First-principles data

SnAgLi2 (Fm-3m), (110)-oriented surface, 8.9 Å thick film | PBEsol (remark: doubtful: it includes the strain energy of another functional's geometry) | surface formation energy 0.59 J/m²
zinc-blende Si0.5Ge0.5 | r²SCAN | Hill-averaged shear modulus GH 62.81 GPa | Hill Young's modulus EH 151.1 GPa | Poisson's ratio (Hill) 0.203 | polycrystalline longitudinal elastic wave velocity vl 6.578 km/s | transverse sound velocity vt of the polycrystalline aggregate 4.016 km/s | θD from the mean sound velocity 475.1 K
CdCl2 (cadmium chloride) (R-3m), nanosheet, 3 monolayers | r²SCAN+D3(BJ) | cleavage energy Ecl 0.20 J/m²
Cd2MgSeTe2 (P3m1), (11-20)-oriented surface, 8.9 Å thick film | PBEsol | ionisation energy 5.55 eV
Hf3Sb2S3 (P-62m), (10-10)-oriented surface, 12.5 Å thick film | MACE-MPA-0 (machine-learned potential) | surface formation energy 1.18 J/m²
zinc-blende aluminum arsenide, (110)-oriented surface, 12.2 Å thick film | rSCAN | ionisation energy 5.66 eV; vs experiment: AlAs (F-43m): ionisation energy 6 eV
MoTiS2Se2 (P-6m2), chlorine atom occupying a sulfur lattice site (ClS), 1/8 substitution | optB88-vdW | DOS within ~0.4 eV of EF 0.400 states/eV per atom
AlGa2PAs2 (P3m1), (11-20)-oriented surface, 4.0 Å thick film | PBEsol | electron affinity χ 3.78 eV
K3RbNi2O4 (Amm2) | SevenNet-0+D3(BJ) (machine-learned potential) | cell volume per atom 20.5 Å³/atom
NiCo3Si8 (Pmmm), neutral vacant cobalt site (VCo) (site 2 of 2), 24-atom supercell, referenced to the pure elements | revPBE (remark: doubtful: it includes the strain energy of another functional's geometry) | formation enthalpy 2.29 eV
Hf3TiN2 (Amm2) | PET-OMat-S (machine-learned potential) | Hill-averaged shear modulus GH 107.5 GPa | Hill Young's modulus EH 271.2 GPa
cubic titanium carbide, (110)-oriented surface, 6.1 Å thick film | LDA (remark: doubtful: it includes the strain energy of another functional's geometry) | surface formation energy 3.96 J/m²; vs experiment: TiC (Fm-3m): mean surface energy 1.19 J/m² (polycrystal)
ZnCrTe2 (R-3m), (11-20)-oriented surface, 5.9 Å thick film | PBEsol (remark: not the ground state) | mean nearest-neighbor separation 2.732 Å | film thickness t from the outermost nuclear positions 3.867 Å | minimum distance between any two atoms 2.681 Å
ordered PbSe0.5S0.5 (P4/mmm) | PBEsol | θD from the mean sound velocity 215.2 K
ordered ZrSSe0.5Te0.5 (Pm), nanosheet, 2 monolayers | r²SCAN+D3(BJ)-ATM | cleavage energy Ecl 0.27 J/m²
FeCu (P4/mmm), (110) surface, 3.5 Å film | PBE | DOS within ~0.2 eV of EF 1.123 states/eV per atom | spin polarization P close to the Fermi level -75.01 % | largest single-site spin moment (m_max) 2.925 μB
Ge5Si (Imm2), neutral Si interstitial, under -0.75% of biaxial strain in the (001) plane, 54-atom cell, Ge-rich | PET-MAD-S 1.6 (machine-learned potential) | formation enthalpy 4.04 eV
PbSb2O6-type calcium metaantimonate, (11-20)-oriented surface, 7.9 Å thick film | r²SCAN | electron affinity χ 5.32 eV
FeMnSe2 (P-3m1), (11-20)-oriented surface, 7.6 Å thick film | PBE | work function Φ 4.88 eV
FeB-type lanthanum monosilicide (Pnma), (010)-oriented surface, 6.0 Å thick film | PET-MAD-S 1.6 (machine-learned potential) | surface formation energy 1.01 J/m²
GaVSb (P3112), (0001)-oriented surface, 6.9 Å thick film | PBEsol (remark: doubtful) | DOS within ~0.2 eV of EF 0.848 states/eV per atom | spin polarization P close to the Fermi level -10.99 % | largest single-site spin moment (m_max) 1.704 μB
ordered In0.5Ga0.5As0.5Sb0.5 (R3m), (11-20)-oriented surface, 6.6 Å thick film | LDA | calculated electronic band gap 0.22 eV
NbHfPb2O6 (P4/mmm) | PBE | cell length a 4.120 Å | c lattice constant 8.234 Å | volumetric mass density 9.287 g/cm3 | mean nearest-neighbor separation 2.218 Å | average distance from Nb to its 6 nearest neighbors 2.047 Å
ordered SnS1.5Se0.5 (Pm), nanosheet, 1L | PBE+D3(BJ) | mean nearest-neighbor separation 2.606 Å | vertical distance between the top and bottom atoms 3.118 Å | cell length a 3.705 Å | b 6.408 Å
BiNaO2 (C2/c), (001)-oriented surface, 9.6 Å thick film | PBE+D3 (remark: doubtful: it includes the strain energy of another functional's geometry) | surface formation energy 0.55 J/m²
ZnPd, (101) thin film, around 9 Å in thickness | LDA | DOS within ~0.2 eV of EF 0.317 states/eV per atom
MnInO3 (P63/mmc), neutral antisite indium on the manganese sublattice (InMn), 30-atom supercell, referenced to the pure elements | PBEsol (remark: not the ground state) | formation enthalpy 0.84 eV
ordered Ge0.75Sn0.25 (C2/m), (110)-oriented surface, 8.0 Å layer with hydrogen surface passivation | PBEsol | centre-to-centre vertical distance between the film's highest and lowest atoms other than hydrogen 8.063 Å | minimum pair distance r_min (H atoms omitted) 2.444 Å
beta-molybdenum digermanide (I4/mmm), (110)-oriented surface, 11.8 Å thick film | PBE | mean nearest-neighbor separation 2.619 Å | film thickness t from the outermost nuclear positions 9.559 Å | minimum distance between any two atoms 2.569 Å
Sn2Co4VTi (P4/mmm) | WC | DOS within ~0.4 eV of EF 0.873 states/eV per atom | spin polarization P close to the Fermi level 8.37 % | largest single-site spin moment (m_max) 0.987 μB
Sb3GaSe4Te2 (Cm) | PBE+D3(BJ) | formation energy -0.25 eV/atom
Cs2TeSeO8 (I-4m2) | PBE+D3(BJ) (remark: doubtful: it includes the strain energy of another functional's geometry) | energy relative to the composition-weighted average of CsSeO4 and CsTeO4 in their I41/amd forms 1.101 meV atom⁻¹